According to r2SCAN ΔSCF, an O atom (neighbours Zn at 1.93 Å (which has 4 O), Zn at 2.10 Å (4 O), In at 2.13 Å (5 O), In at 2.42 Å (4 O); 3.05 Å from the defect) at an O vacancy with one H 2.5 Å away (charge -1; as H on metal; the missing O was bonded to 2 In and 2 Zn; the metals nearest to the vacant site are In at 1.6 Å, In at 1.9 Å, In at 2.5 Å, Zn at 2.5 Å and Zn at 2.8 Å) in amorphous multicomponent oxide with In, Ga and Zn cations in a mole ratio of 5:1:6 (remark: not checked against measurements; a learned potential made the glass; it may ionize in a larger cell; metals trap two of the electrons, and in HSE06 such forms are almost never as stable as charge +1; includes a lasting rearrangement of the glass; without the cell's charged background, about 0.2 eV higher per unit of positive charge) has an EB(O 1s) − ⟨EB(O 1s, defect-free film)⟩ of -0.50 eV.
At the HSE06 ΔSCF on r2SCAN+rVV10 geometries level, an O atom (in C11H20O2; bonded to H and C; donating an H bond to O) of reacted 2,2,6,6-tetramethyl-3,5-heptanedione (enol) (inserted into a surface Si-N bond) on amorphous Si3N4 surface with 4.3 NH2 and 4.3 NH groups per nm² (coverage 0.43 × 10¹⁴ cm⁻²) (remark: not checked against measurements; one small patch, and a learned potential made the glass; the surface is metastable, as it has a lower form; other products may be lower) shows a core-level O 1s binding-energy shift (relative to O bonded to H and C in gaseous Hthd) of -1.52 eV.
According to r2SCAN ΔSCF, an O atom (of a hydroxyl; neighbours Zn at 1.94 Å (which has 5 O), Zn at 1.97 Å (5 O); H at 0.966 Å; 0.97 Å from the defect) at interstitial H (charge -1; as a hydroxyl; nearest metals Zn at 2.3 Å, Zn at 2.4 Å, Ga at 2.7 Å, Zn at 2.9 Å and Ga at 3.0 Å) in amorphous multicomponent oxide with In, Ga and Zn cations in a mole ratio of 2:1:3 (remark: a learned potential made the glass; it may ionize in a larger cell; metals trap two of the electrons, and in HSE06 such forms are almost never as stable as charge +1; without the cell's charged background, about 0.2 eV higher per unit of positive charge) has an EB(O 1s) − ⟨EB(O 1s, defect-free film)⟩ of 0.63 eV.
At the HSE06 ΔSCF on r2SCAN geometries level, an O atom (of a hydroxyl; neighbours In at 2.18 Å (which has 6 O), In at 2.21 Å (6 O), In at 2.44 Å (6 O); H at 0.994 Å; 0.99 Å from the defect) at interstitial H (charge +1; as a hydroxyl; nearest metals Zn at 2.2 Å, In at 2.4 Å, In at 2.6 Å, Ga at 2.6 Å and In at 2.9 Å) in amorphous In-Ga-Zn oxide (In:Ga:Zn = 3:1:1) (remark: a learned potential made the glass; without the cell's charged background, about 0.2 eV higher per unit of positive charge) shows an EB(O 1s) − ⟨EB(O 1s, defect-free film)⟩ of 1.15 eV.